Calculations on Cu_ad on the Al-terminated (11-1) surface of CuAl (C2/m) (lowest-energy p(1×1) displacement pattern found for the top atoms, Miller indices for β = 125°) with RPBE + transition-state theory with r2SCAN vibrations (remark: the same calculation in r2SCAN missed its lab check on pure metals' adatoms; another, rearranged cut of this plane is lower; this form of the face wouldn't be stable in equilibrium) yield a log10 of the defect's own diffusion coefficient in cm²/s at 300 °C (across [1-10]) of -9.6, a log10 of the surface mass-transport diffusivity δD in cm³/s at 100 °C (across [1-10], stoichiometric crystal) of -25.7, a log10 of the surface mass-transport diffusivity δD in cm³/s at 300 °C (across [1-10], stoichiometric crystal) of -20.3 and a log10 of the surface mass-transport diffusivity δD in cm³/s at 400 °C (across [1-10], stoichiometric crystal) of -18.8.